A defect pair of magnesium replacing hafnium and carbon replacing oxygen in ferroelectric orthorhombic hafnium oxide (ground-state configuration in each charge state) was studied in DD-r2SCAN (remark: not checked against measurements), where its lowest principal value of the elastic dipole (positive if it expands the crystal) (charge +4, Fermi level at the valence band top) equals -3.3 eV, its middle principal value of the elastic dipole (positive if it expands the crystal) (charge +4, Fermi level at the valence band top) equals 8.2 eV and its highest principal value of the elastic dipole (positive if it expands the crystal) (charge +4, Fermi level at the valence band top) equals 20.6 eV.